Simulation summary

| formula | space group | method | remark | result | measured |
|---|---|---|---|---|---|
| KSbB2O6 | Cc | hybrid DFT (HSE06) | - | electronic permittivity 2.78; refractive index 1.67; birefringence 0.089; reflectance below the gap 0.062; electronic polarisability 10.9 Å³ per formula unit | - |
| scheelite-type MoSrO4 | - | hybrid DFT (HSE06) | - | electronic permittivity 3.33; refractive index 1.83; birefringence 0.001; reflectance below the gap 0.085; electronic polarisability 9.16 Å³ per formula unit | refractive index = 1.91 (at 589 nm) |
| matlockite-type BaIF | P4/nmm | hybrid DFT (HSE06) | - | electronic permittivity 3.47; refractive index 1.86; birefringence 0.040; reflectance below the gap 0.091; electronic polarisability 9.21 Å³ per formula unit | - |
| In2AlP3 | I-4m2 | hybrid DFT (HSE06) | - | electronic permittivity 8.39; refractive index 2.90; birefringence 0.011; reflectance below the gap 0.237; electronic polarisability 24.3 Å³ per formula unit | - |
| ZrSrO3 | Pnma | hybrid DFT (HSE06) | - | electronic permittivity 4.01; refractive index 2.00; birefringence 0.008; reflectance below the gap 0.112; electronic polarisability 8.31 Å³ per formula unit | - |
| Ga2TiO5 | P21 | DFT (r2SCAN) | - | electronic permittivity 4.32; ionic permittivity 14.0; refractive index 2.08; birefringence 0.023; reflectance below the gap 0.123; electronic polarisability 11.1 Å³ per formula unit | - |
| CaY4S7 | Cm | hybrid DFT (HSE06) | - | electronic permittivity 5.73; refractive index 2.39; birefringence 0.103; reflectance below the gap 0.169; electronic polarisability 40.6 Å³ per formula unit | - |
| VCaSeO6 | P-31c | hybrid DFT (HSE06) | - | electronic permittivity 3.95; refractive index 1.99; birefringence 0.354; reflectance below the gap 0.109; electronic polarisability 12.6 Å³ per formula unit | - |
| BaGeTe2 | C2/c | r2SCAN and r2SCAN+rVV10 | - | electronic permittivity 8.09; ionic permittivity 18.1; refractive index 2.84; birefringence 0.683; reflectance below the gap 0.230; electronic polarisability 25.5 Å³ per formula unit | - |
| PtZnCuO4 | Imma | hybrid DFT (HSE06) | - | electronic permittivity 5.06; refractive index 2.25; birefringence 0.284; reflectance below the gap 0.148; electronic polarisability 10.7 Å³ per formula unit | - |
| HfZn2O4 | C2/m | DFT (r2SCAN) | - | electronic permittivity 3.90; ionic permittivity 11.5; refractive index 1.97; birefringence 0.085; reflectance below the gap 0.107; electronic polarisability 10.4 Å³ per formula unit | - |
| elpasolite ScNaK2F6 | - | hybrid DFT (HSE06) | - | electronic permittivity 1.97; refractive index 1.40; birefringence 0.000; reflectance below the gap 0.028; electronic polarisability 8.77 Å³ per formula unit | - |
| FeSO4 | Pnma | r2SCAN+U and HSE06 | - | electronic permittivity 2.80; ionic permittivity 4.88; refractive index 1.67; birefringence 0.011; reflectance below the gap 0.064; electronic polarisability 6.41 Å³ per formula unit | - |
| HgC4N2H4Cl2 | C2/m | r2SCAN and r2SCAN+rVV10 | - | electronic permittivity 3.44; ionic permittivity 2.78; refractive index 1.86; birefringence 0.145; reflectance below the gap 0.090; electronic polarisability 17.9 Å³ per formula unit | - |
| Na2S·5H2O | Cmcm | r2SCAN and r2SCAN+rVV10 | - | electronic permittivity 2.59; ionic permittivity 2.98; refractive index 1.61; birefringence 0.111; reflectance below the gap 0.055; electronic polarisability 13.9 Å³ per formula unit | - |
| CdHg2S3 | Cmc21 | r2SCAN and r2SCAN+rVV10 | - | electronic permittivity 7.96; ionic permittivity 7.39; refractive index 2.82; birefringence 0.011; reflectance below the gap 0.227; electronic polarisability 25.4 Å³ per formula unit | - |
| CaTi3B4O12 | C2 | r2SCAN+U and HSE06 | has imaginary modes | electronic permittivity 3.77; refractive index 1.94; birefringence 0.057; reflectance below the gap 0.102; electronic polarisability 23.5 Å³ per formula unit; highest polar longitudinal frequency 1450 cm-1 | - |
| ScYTeO6 | P-31c | DFT (r2SCAN) | - | electronic permittivity 3.76; ionic permittivity 9.92; refractive index 1.94; birefringence 0.132; reflectance below the gap 0.102; electronic polarisability 13.3 Å³ per formula unit | - |
| Ca3TeSe2 | P-3m1 | hybrid DFT (HSE06) | - | electronic permittivity 5.31; refractive index 2.30; birefringence 0.011; reflectance below the gap 0.156; electronic polarisability 23.4 Å³ per formula unit | - |
| Sr2SnO8H8 | P21/c | DFT (r2SCAN) | - | electronic permittivity 2.78; ionic permittivity 5.70; refractive index 1.67; birefringence 0.020; reflectance below the gap 0.062; electronic polarisability 16.6 Å³ per formula unit | - |
| AgGeNbO5 | C2/c | hybrid DFT (HSE06) | - | electronic permittivity 4.31; refractive index 2.08; birefringence 0.122; reflectance below the gap 0.122; electronic polarisability 13.2 Å³ per formula unit | - |
| ZrSrTeO6 | P312 | hybrid DFT (HSE06) | - | electronic permittivity 3.26; refractive index 1.81; birefringence 0.212; reflectance below the gap 0.083; electronic polarisability 13.7 Å³ per formula unit | - |
| Mn2CaF10 | C2 | r2SCAN+U and HSE06 | has imaginary modes | electronic permittivity 2.31; refractive index 1.52; birefringence 0.015; reflectance below the gap 0.043; electronic polarisability 13.6 Å³ per formula unit; highest polar longitudinal frequency 783 cm-1 | - |
| CaSr2As2 | Ibam | r2SCAN and r2SCAN+rVV10 | - | electronic permittivity 6.98; ionic permittivity 12.5; refractive index 2.64; birefringence 0.139; reflectance below the gap 0.203; electronic polarisability 25.3 Å³ per formula unit | - |